Q: What does PET-MAD-S 1.6 (machine-learned potential) give for HgAuAgLi2Hf (space group No. 6) (superlattice period 1 + 1)?
A: The bulk modulus B is 58 GPa.

Q: What does DFT-r2SCAN give for Bi2Sn4RbCs3Sb2 (space group No. 8) (superlattice period 1 + 1) (remark: doubtful: the gap is so narrow that the bands may be inverted)?
A: The direction-averaged hole mass mh (harmonic mean) is 0.225 mₑ.

Q: What does DFT-PBEsol give for BaAg2 (space group P6/mmm)?
A: The computed energy band gap is 0.00 eV.

Q: What does DFT-PBEsol give for the Mn-Pd-Cu compound MnPd4Cu3 (space group No. 123)?
A: The magnetic moment per atom is 0.57 μB per atom.

Q: What does SevenNet-l3i5 (machine-learned potential) give for the Pt-Co compound Pt2Co (space group No. 139)?
A: The formation enthalpy is -0.12 eV atom⁻¹.

Q: What does DFT-r2SCAN give for AgPtIr2W2Mo2 (space group No. 6) (superlattice period 2 + 2)?
A: The volume is 15.2 Å3/atom.

Task: estimate the PET-OMAD-S+D3(BJ) (machine-learned potential) result for Ag2AlGaS4 (space group P2221) (2 + 2 superlattice).
Answer: formation enthalpy -0.68 eV atom⁻¹

Task: estimate the vdW-DF2 result for AuLa2LiO2TeS (space group No. 25) (superlattice period 1 + 1).
Answer: volume 21.9 Å3/atom